Computed values

Ga3Li [Pm-3m], biaxial ε∥ = -0.8%, (111) plane by PET-OMAD-S (machine-learned potential) => frequency of the lowest Γ-point optical mode (negative values denote imaginary frequencies) 90.74 1/cm
NiPtSi2 [P4mm] by GGA-PBE (remark: doubtful: it includes the strain energy of another functional's geometry) => formation enthalpy -0.46 eV atom⁻¹
S4SnTi, two-dimensional structure by GGA-PBEsol => mean in-plane stiffness (2D Young's modulus) 63.77 N/m
Al2Ba3Si2 [Immm] by GGA-PBEsol => electronic density of states near the Fermi level (within about 0.2 eV) 0.536 states/eV per atom
NbMoN2 [P-6m2], +2% biaxial strain in the (0001) plane, other dimensions held by PW91 => electronic density of states near the Fermi level (within about 0.2 eV) 0.499 states/eV per atom, ⟨vF⟩ 3.585 10⁵ m/s, strain energy 19.82 meV per atom, mean in-plane stress σ∥ (positive = tensile) 14.22 GPa
GeN4Si2 [P2_1/m], -0.5% uniaxial strain parallel to [001] by HSE06@PBE => computed lowest direct band-gap energy E_dir 5.202 eV
wurtzite InSb [P63mc] by PBE+D3(BJ) => B0 42 GPa [lab value: InSb (zincblende, F-43m): bulk modulus = 47 GPa]
F6PRb [R-3] by GGA-PBEsol => elastic stiffness constant C33 34.37 GPa, elastic stiffness constant C44 5.05 GPa, isotropic Poisson ratio (VRH) 0.279, polycrystalline P-wave velocity 2.614 km s⁻¹, polycrystalline transverse sound velocity 1.447 km s⁻¹, Debye characteristic temperature from elastic data 195.4 K
TiGaP [P-62m] by GGA-PBEsol => formation enthalpy -0.52 eV atom⁻¹
As2Cu2Sr [P-3m1], +2.4% (0001) biaxial strain, out-of-plane dimension fixed by GGA-PBEsol => electronic density of states near the Fermi level (within about 0.2 eV) 0.737 states/eV per atom, strain energy 9.955 meV per atom, mean in-plane stress σ∥ (positive = tensile) 3.178 GPa
NbO8V3 [C2/m] by GGA-PBEsol => largest on-site spin moment 1.293 μB
K5AuCSe [R3m] by GGA-PBE => volumetric mass density 2.469 g/cm³, average nearest-neighbor distance 2.824 Å, a-axis lattice constant 5.435 Å, average first-shell bond length around the Se site 2.660 Å
InS, two-dimensional structure, biaxial strain ε∥ = +1.6% by revTPSS => electron affinity χ 4.56 eV
Ti6CN5 [C2/m] by GFN1-xTB (tight binding) => volume 9.3 Å3/atom
Ge3SiO8 [P2], +4.5% uniaxial strain along [100] by HSE06@PBE => computed electronic band gap 3.67 eV
BiGe2In3Se8 [C222] by RPBE => electronic density of states near the Fermi level (within about 0.4 eV) 0.259 states/eV per atom
MoN2Zr [P-6m2], biaxial ε∥ = -0.5%, (0001) plane by PET-OMAD-S (machine-learned potential) => volume 10.6 Å3/atom
Sr3Ca3Au2Hg2 [Amm2], -1% biaxial strain in the (001) plane by PET-OMAD-S (machine-learned potential) => strain energy 0.879 meV per atom, mean in-plane stress σ∥ (positive = tensile) -0.433 GPa
AlLa2MnSe6 [P4/mmm] by GGA-PBEsol (remark: doubtful) => electronic density of states near the Fermi level (within about 0.2 eV) 0.170 states/eV per atom, spin polarisation in the vicinity of the Fermi level 4.26 %, largest on-site spin moment 3.318 μB
O3W [P1] by GGA-PBE => a-axis lattice constant 7.379 Å, b lattice parameter 7.731 Å, length of lattice vector c 8.073 Å, volumetric mass density 5.952 g/cm³, average nearest-neighbor distance 1.810 Å, minimum nearest-neighbour distance for W 1.701 Å [lab value: O3W (P21/c): density = 7.16 g/cm³]
MgPb [P4/mmm] by LDA (remark: doubtful; without LO-TO splitting) => top zone-centre optical mode 184 1/cm
S4VW, two-dimensional structure by GGA-PBE => electronic density of states near the Fermi level (within about 0.2 eV) 0.500 states/eV per atom
GeHf2NbO8 [Amm2] by PET-OMat-S (machine-learned potential) => volume 11.3 Å3/atom
Fe2Co3Ag3 [P4mm], +2.4% uniaxial strain along [100], other dimensions held by GGA-PBE (remark: doubtful) => spin polarisation in the vicinity of the Fermi level -54.22 %